DFT results

## NaSH (space group R3m)
r2SCAN+rVV10 results
mean atomic volume: 16.4 Å³/atom

## monoclinic ScRh4Ir (space group C2/m, no. 12)
r2SCAN meta-GGA results
α_sol (flat surface): 25 %
localized surface plasmon resonance quality factor −ε1/ε2 at 633 nm: 0.76
power reflection coefficient at 633 nm: 76 %
light transmittance τv of a layer of thickness 10 nm under daylight illumination: 14 %
ΔR between polarizations at 633 nm: 4 points
⟨ε2^inter⟩ (λ = 800–2500 nm): 84.1

## In2P2S6 (space group R3)
r2SCAN+rVV10, averaged at 300 K results
avg. mh*: 1.70 mₑ

## tetragonal NaLiGa2S4 (space group I-4, no. 82)
r2SCAN+rVV10 results
ρ: 2.90 g/cm^3
cohesive energy of the solid: 3.78 eV per atom